{"compound": "gaseous MeCp⁺", "system": "triplet, cation of: methylcyclopentadienyl radical", "method": "B2GP-PLYP-D3(BJ)//ωB97X-D3(BJ)", "remark": "the singlet is spin-contaminated, so the true gap may differ much; a ground state's spin is unsure", "singlet–triplet splitting ΔEST (singlet minus triplet, no ZPE) [eV]": 0.21}